Formula & Case & Theory & Remark & Result \\
\hline
bare GaAs(110) following fluorine adsorption, 22.2 × 10¹⁴ cm⁻² F added & reaction 1/2 F2(g) → F(surface), 1.35 nm² supercell & r2SCAN+rVV10 & this method missed its lab check on metals; a rebuilt layer, which a real surface needn't reach & avg. reaction energy, zero to current coverage -3.43 eV; mean ΔE$_{rxn}$ from 17.7 nm⁻² up to this coverage -3.37 eV \\
clean rutile SnO$_{2}$(110) surface after O → 2 Br exchange at 2.3 O sites per nm² & reaction O(surface) + 2 HBr(g) → 2 Br(surface) + H2O(g), 1.29 nm² supercell & rev-vdW-DF2//r2SCAN+rVV10 & not checked against measurements; sensitive to the slab's thickness & avg. reaction energy, zero to current coverage -2.16 eV; mean ΔE$_{rxn}$ from 1.6 nm⁻² up to this coverage -2.00 eV \\